low-density a-InGaZnO4 model with ρ = 4.75 g·cm⁻³, Zn atom (bonded to 3 O at 1.84 to 2.00 Å), defect-free, melt-quenched sample 8
functional: r²SCAN with semicore states
remark: such values missed their lab check; a learned potential made the glass
QCC C_Q for Zn-67: 52.3 MHz

aluminum nitride (AlN), Ga_i center, most stable configuration on the diffusion path
functional: DFT-PBEsol
remark: a rival form or path lies close; not checked against measurements
lowest principal value of the defect elastic dipole, q = +3, Fermi energy at the valence-band maximum (expansion positive): 5.1 eV
middle eigenvalue of the elastic dipole tensor, charge state +3, EF at the valence band maximum (positive for lattice expansion): 7.0 eV
largest principal value of the elastic dipole tensor in charge state +3 with the Fermi level at the VBM (positive for lattice expansion): 29.5 eV

Si–O bond-breaking reaction with two HF in aqueous etching of SiO2, modeled by the Si(OSiH3)(OH)2-OSiH3 cluster, 3 more waters included explicitly, 1 mol dm⁻³ etchant with its components already associated, proceeds associatively, not by the lowest path found
functional: r²SCAN-D4/SMD//B3LYP-D4
remark: this method missed its lab check
activation free energy at 25 °C (largest rise from the reactants or any earlier minimum): 59.2 kJ mol⁻¹

triclinic hafnium zirconium oxide (HfZrO4) (space group #2), Ti_Hf center, alloy with an ordered atomic arrangement
functional: DD-RSH-CAM
remark: this method missed its lab check on levels
E_ZPL (hole capture, initial charge -1): 4.12 eV
E_rel (h⁺ capture at q = -1): 1.11 eV
average phonon energy for hole capture in charge state -1: 75 meV
Huang–Rhys factor S (lower bound, hole capture, q = -1): 14.9
classical activation barrier to radiationless hole capture at a centre of charge -1: 2.04 eV
Eem (radiative h⁺ capture, initial charge -1): 3.01 eV

2H-WS2, Na_W center
functional: r²SCAN+rVV10 with HSE06 band edges
E_ZPL (hole capture, initial charge -2): 1.00 eV
E_rel (h⁺ capture at q = -2): 0.05 eV
photoluminescence linewidth at 300 K for recombination of a valence-band hole with the defect in charge state -2: 0.12 eV

P in place of one Al atom 1.1 Å below the Al-terminated Al3Ti(110) surface
functional: r²SCAN+rVV10 on rescaled rev-vdW-DF2 geometries
remark: the same calculation in rev-vdW-DF2 missed its lab check on pure metals
substitution energy E_sub with PH3 gas minus 3/2 H2 as the P reservoir and solid Al as the Al reservoir: -0.61 eV
segregation energy ΔE_seg referenced to a like site 4.0 Å beneath the surface (negative values favour this site): 0.23 eV

Ta2Si (space group I4/mcm), r2SCAN structure
functional: LAK + Boltzmann transport with a constant mean free path
remark: the same calculation in r2SCAN missed its lab check
Hall carrier density at 295 K from the absolute value of the average Hall coefficient: 7.83 ×10²² cm⁻³
Hall mobility per nanometre of carrier mean free path (T = 295 K): 0.495 cm2/V·s

SiO2 layer on the 4H-SiC(11-20) surface, O atom (bonded to 2 Si at 1.62 to 1.64 Å with an angle of 132°; 4.3 Å from the defect's centre; 5.4 Å into the amorphous SiO2 from the interface) at an O vacancy (charge +2; 4.0 Å into the amorphous SiO2 from the interface) in a stack
functional: r²SCAN ΔSCF on HSE06 geometries
remark: atoms' shifts narrowly missed their lab check; one small model of the interface; not converged with the cell's size
ΔEB(O 1s) relative to the same atom in the defect-free system: 1.10 eV

conversion of [GeF5]⁻ and H2O to [GeF4(OH)]⁻ and HF in water, 1 M in pure H2O, no dissociation, no explicit solvent waters
functional: LC-ωPBE-D3(BJ)/SMD//B3LYP-D4
remark: checked against only a few measurements; the continuum hydrates HF too weakly
G(products) − G(reactants) at 25 °C: 22.8 kJ mol⁻¹

(0001) surface of β-Si3N4 bearing 6.0 NH2 and 6.0 NH per square nanometer, band of the symmetric C-H stretch of CH3 bonded to N (mixed with the C-H stretch of CH3 bonded to N; 2 modes per cell) at the reacting site after the step N-H* + HfCp(NMe2)3 → N-Hf(C5H5)(NMe2)2* + HNMe2, cell area 1.5 nm²
functional: rev-vdW-DF2
remark: not checked against measurements; the product may have lower forms
IR intensity per cell from the dynamic dipole normal to the surface: 100 km/mol

zincblende GeSi, Zn_i center, ordered structure, neutral charge state, defect concentration 1×10²⁰ cm⁻³
functional: PBEsol (partly with r²SCAN force constants) + T-matrix and Boltzmann transport
remark: the same calculation in r2SCAN missed its lab check; from a small supercell, whose images affect the defect strongly; the real, disordered material conducts heat much less well
reduction in lattice thermal conductivity at 300 K: 57 %
additional thermal resistivity at 300 K: 12 m K/kW

CaSi2 (space group R-3m), randomly placed Ca vacancies, 6.1 per 100 lattice sites, or 18% of the Ca sites
functional: DFT-PBEsol
calculated density: 2.32 g/cm3
ΔV/V0 vs. the defect-free crystal with equal site count (uncertainty ≥ 0.5 percentage points): -0.6 %

the reaction Ti(CH3CH(CH3)O)2(NH3)* → Ti(CH3CH(CH3)O)2(NH2)* + H* on N/Ti-terminated TiN(100)
functional: rev-vdW-DF2
remark: this method missed its lab check; the barrier may be too low, as DFT didn't follow the whole path
ETS − EIS, with the adsorbed reactant as initial state: 0.45 eV

amorphous 2:1:1 indium-gallium-zinc oxide, Zn atom (bonded to 4 O; 3.92 Å from the defect) at interstitial H (charge -1; as H on metal; nearest metals Ga at 1.6 Å, In at 2.1 Å, Ga at 2.9 Å, Ga at 3.3 Å and Ga at 3.7 Å)
functional: HSE06 on r²SCAN geometries
remark: such values missed their lab check; a learned potential made the glass; usually not the lowest form at this charge; includes a lasting rearrangement of the glass
QCC C_Q for Zn-67: 20.6 MHz

amorphous Al2O3 film surface with an areal OH density of 7.2/nm², reaction MoCl5 → MoCl4* + Cl* at a full inhibitor layer of methanesulfonic acid (bound by MeSO3H + OH* → CH3SO3* + H2O; 3.6 per nm²), less one molecule per cell,, 1.11 nm² surface unit cell, gas-phase pressure of 10 Pa
functional: transition-state theory on rev-vdW-DF2//r²SCAN+rVV10
remark: not checked against measurements; an unconfirmed saddle; one patch of a glass that a learned potential made; the product can fall back, so it assumes a further step that takes 1 s; the slab has a lower form; with estimated vibrations
lg(r_net / s⁻¹) per site, competing pathways excluded, T = 250 °C: -3.1
lg(r_net / s⁻¹) per site, competing pathways excluded, T = 400 °C: -5.5
lg(r_net / s⁻¹) per site, competing pathways excluded, T = 550 °C: -7.0

diffusion of zinc atoms along the Σ9 coincidence-site-lattice symmetric tilt boundary (221)[1-10] in fcc copper
functional: DFT-r2SCAN
remark: this method missed its lab check
ΔE_sub of Zn relative to the most stable Zn state there: 0.00 eV
relative energy of the substitutional Zn–vacancy pair on Cu sites, referenced to the most stable Zn state there: 0.51 eV
ΔE_int for Zn (interstitial or interstitialcy, relative to the most stable Zn state there): 0.95 eV